Simulation summary

InCrCN in P4/mmm / PW91 / near-Fermi-level density of states (DOS, window half-width ≈ 0.2 eV): 0.503 states/eV per atom / average v_F: 3.789 10⁵ m/s / spin polarisation in the vicinity of the Fermi level: 51.47 % / maximum local spin moment: 2.691 Bohr magnetons
HfSi in Cmmm, cell parameters taken from TiSi / PBE / near-Fermi-level density of states (DOS, window half-width ≈ 0.2 eV): 0.322 states/eV per atom
Sc2Al2C2Sn in R3m / PBEsol / near-Fermi-level density of states (DOS, window half-width ≈ 0.2 eV): 0.434 states/eV per atom
VCrN2 in P6_3/mmc / AM05 (remark: doubtful) / near-Fermi-level density of states (DOS, window half-width ≈ 0.2 eV): 0.434 states/eV per atom
L10 NiZn in P4/mmm, biaxial ε_∥ = +3%, (001) plane / r2SCAN / near-Fermi-level density of states (DOS, window half-width ≈ 0.2 eV): 0.367 states/eV per atom / average v_F: 6.372 10⁵ m/s
PtBi in Pm-3m / PBE / near-Fermi-level density of states (DOS, window half-width ≈ 0.2 eV): 0.413 states/eV per atom
Pt5TlPb in P4/mmm / r2SCAN / near-Fermi-level density of states (DOS, window half-width ≈ 0.2 eV): 0.415 states/eV per atom
BeGeCTe in R3m, cell parameters taken from BeSnCTe / rev-vdW-DF2 / near-Fermi-level density of states (DOS, window half-width ≈ 0.2 eV): 0.576 states/eV per atom / average v_F: 5.890 10⁵ m/s
ordered Mg0.5Zn0.5Ni in Fm-3m, cell parameters taken from MgNi2Sn / r2SCAN / near-Fermi-level density of states (DOS, window half-width ≈ 0.2 eV): 0.407 states/eV per atom / average v_F: 6.006 10⁵ m/s / spin polarisation in the vicinity of the Fermi level: 18.45 % / maximum local spin moment: 0.276 Bohr magnetons
CuGaSe2 in P3m1 / LDA / near-Fermi-level density of states (DOS, window half-width ≈ 0.2 eV): 0.172 states/eV per atom / average v_F: 2.605 10⁵ m/s
CdTi4P4S in I4/mmm, at 8 GPa / PBEsol / near-Fermi-level density of states (DOS, window half-width ≈ 0.2 eV): 0.633 states/eV per atom
BaSrRu2O6 in Amm2, under uniaxial strain of -0.5% in the [001] direction / PBEsol / near-Fermi-level density of states (DOS, window half-width ≈ 0.2 eV): 0.639 states/eV per atom / ΔE vs. the undeformed cell: 0.175 meV per atom / uniaxial stress σ (positive in tension): -0.784 GPa
K2CdHgBr6 in P4/mmm, at 4.5 GPa / PBE / near-Fermi-level density of states (DOS, window half-width ≈ 0.2 eV): 0.044 states/eV per atom
TiSn2Se6 in C2/m, -1.5% strain along the [010] axis, no transverse cell relaxation / PBE+D3(BJ) / near-Fermi-level density of states (DOS, window half-width ≈ 0.2 eV): 0.307 states/eV per atom / ΔE vs. the undeformed cell: 1.879 meV per atom / uniaxial stress σ (positive in tension): -1.500 GPa
IrAg3 in Pmm2 / PBE / near-Fermi-level density of states (DOS, window half-width ≈ 0.2 eV): 0.640 states/eV per atom / spin polarisation in the vicinity of the Fermi level: -3.45 % / maximum local spin moment: 0.588 Bohr magnetons
K2CoTiO4 in Pmm2 / vdW-DF-C09 (remark: doubtful) / near-Fermi-level density of states (DOS, window half-width ≈ 0.2 eV): 0.187 states/eV per atom / maximum local spin moment: 0.084 Bohr magnetons
MgLiSn in F-43m / r2SCAN / near-Fermi-level density of states (DOS, window half-width ≈ 0.2 eV): 0.401 states/eV per atom / average v_F: 8.696 10⁵ m/s / Voigt–Reuss–Hill shear modulus: 14.89 GPa / modulus of elasticity (Hill average): 39.42 GPa / C11: 53.80 GPa / C12: 28.90 GPa
Ag2CuSn in Pmm2 / LDA (remark: doubtful: the k-mesh, or the interpolation on it, may be too coarse) / near-Fermi-level density of states (DOS, window half-width ≈ 0.2 eV): 0.279 states/eV per atom
TaWSe4 in P-6m2, on the lattice of TaWS4 / LDA / near-Fermi-level density of states (DOS, window half-width ≈ 0.2 eV): 0.469 states/eV per atom
Ta5As4 in I4/m, cell parameters taken from Mo5As4 / SCAN / near-Fermi-level density of states (DOS, window half-width ≈ 0.2 eV): 0.278 states/eV per atom
ordered W0.25Mo0.75 in P2/m / BLYP / near-Fermi-level density of states (DOS, window half-width ≈ 0.2 eV): 0.626 states/eV per atom
α-Ti in P6_3/mmc / r2SCAN / near-Fermi-level density of states (DOS, window half-width ≈ 0.2 eV): 0.836 states/eV per atom / average v_F: 3.339 10⁵ m/s
Fe3CoNi2 in Pmmm, 7.5 GPa / PBE / near-Fermi-level density of states (DOS, window half-width ≈ 0.2 eV): 0.885 states/eV per atom / spin polarisation in the vicinity of the Fermi level: -45.58 % / maximum local spin moment: 2.587 Bohr magnetons
K2AuGaI6 in P4/mmm / WC (remark: doubtful) / near-Fermi-level density of states (DOS, window half-width ≈ 0.2 eV): 0.129 states/eV per atom
Co2Pd in Cmcm, spin polarisation off / r2SCAN+rVV10 / near-Fermi-level density of states (DOS, window half-width ≈ 0.2 eV): 2.802 states/eV per atom
Hf2Zr2C3As in R-3m / LDA / near-Fermi-level density of states (DOS, window half-width ≈ 0.2 eV): 0.203 states/eV per atom
SnSiGe2 in P3m1, at 1.5 GPa / rSCAN / near-Fermi-level density of states (DOS, window half-width ≈ 0.2 eV): 0.051 states/eV per atom
WTiO4 in Cmmm, under uniaxial strain of +2.4% in the [001] direction / PBEsol / near-Fermi-level density of states (DOS, window half-width ≈ 0.2 eV): 0.671 states/eV per atom
ZrSi3C2Ge2 in P3m1 / TPSS / near-Fermi-level density of states (DOS, window half-width ≈ 0.2 eV): 0.365 states/eV per atom
BaNi2Bi2O in P4/mmm / PBEsol (remark: doubtful) / near-Fermi-level density of states (DOS, window half-width ≈ 0.2 eV): 0.675 states/eV per atom
half-Heusler MgCuSb / PBEsol / near-Fermi-level density of states (DOS, window half-width ≈ 0.2 eV): 0.153 states/eV per atom / average v_F: 6.591 10⁵ m/s
HfSnSe3Te in Cm, +2% biaxial strain in the (100) plane / PBE+D3(BJ) / near-Fermi-level density of states (DOS, window half-width ≈ 0.2 eV): 0.376 states/eV per atom / mean biaxial stress (tension positive): 1.729 GPa